Simulation summary

At the r2SCAN level, neutral arsenic on the aluminum site (As_Al) (next to 4 As) in triclinic In4Al3P2As5 (space group P1, no. 1) (periodic cell with 28 atoms) shows an average outward relaxation of the first-neighbor shell around the defect of 0.130 Å and a largest displacement of a host atom of 0.183 Å. According to PBEsol, a neutral vacancy on the cerium sublattice (V_Ce) in tetragonal CeCo2P2 (space group I4/mmm, no. 139) (periodic cell with 25 atoms) has an average outward relaxation of the first-neighbor shell around the defect of -0.006 Å and a largest displacement of a host atom of 0.025 Å. At the r2SCAN level, a neutral vacancy on the oxygen sublattice (V_O) (site 2 of 2) in rhombohedral LaY3O6 (space group R3, no. 146) (periodic cell with 30 atoms) shows an average outward relaxation of the first-neighbor shell around the defect of 0.072 Å and a largest displacement of a host atom of 0.132 Å. At the r2SCAN level, a neutral vacancy on the copper sublattice (V_Cu) (next to 4 Au and 8 Cu) in orthorhombic AuCu4 (space group Immm, no. 71) (periodic cell with 35 atoms) shows an average outward relaxation of the first-neighbor shell around the defect of -0.029 Å and a largest displacement of a host atom of 0.073 Å. According to r2SCAN, a neutral Sc-on-Pd antisite (site 4 of 5) in Sc3Pd12Sb (space group P4/mmm) (32-atom cell) has an average outward relaxation of the first-neighbor shell around the defect of 0.063 Å and a largest displacement of a host atom of 0.277 Å. According to r2SCAN, a neutral O vacancy (site 3 of 4) in SnSi3O8 (space group C2) (24-atom cell) (remark: doubtful: the result may have an error that comes from the set-up or the analysis) has an average outward relaxation of the first-neighbor shell around the defect of -0.140 Å. At the r2SCAN level, neutral magnesium on the aluminum site (Mg_Al) in rhombohedral Mg2Au4AgAl (space group R-3m, no. 166) (periodic cell with 32 atoms) shows an average outward relaxation of the first-neighbor shell around the defect of 0.065 Å and a largest displacement of a host atom of 0.096 Å. According to r2SCAN, a neutral vacancy on the nitrogen sublattice (V_N) (site 5 of 8) in monoclinic ordered Sc0.25In0.125Al0.625N (space group Pm, no. 6) (periodic cell with 32 atoms) has an average outward relaxation of the first-neighbor shell around the defect of -0.019 Å and a largest displacement of a host atom of 0.369 Å. At the r2SCAN level, a neutral Al-on-In antisite (site 2 of 2) in ScIn2Al3N6 (space group Cm) (36-atom cell) shows an average outward relaxation of the first-neighbor shell around the defect of -0.210 Å and a largest displacement of a host atom of 0.230 Å. According to HSE06, a neutral vacancy on the sulfur sublattice (V_S) in monoclinic SnSTe (space group C2, no. 5) (periodic cell with 36 atoms) has an average outward relaxation of the first-neighbor shell around the defect of -0.394 Å and a largest displacement of a host atom of 0.568 Å. According to r2SCAN, neutral manganese on the tin site (Mn_Sn) in rhombohedral ZnMn2SnO6 (space group R3, no. 146) (periodic cell with 40 atoms) has an average outward relaxation of the first-neighbor shell around the defect of -0.124 Å and a largest displacement of a host atom of 0.209 Å. At the HSE06 level, a neutral vacancy on the oxygen sublattice (V_O) (next to 1 As) in tetragonal Y2MnAsO8 (space group I-4m2, no. 119) (periodic cell with 36 atoms) shows an average outward relaxation of the first-neighbor shell around the defect of -0.227 Å and a largest displacement of a host atom of 0.279 Å.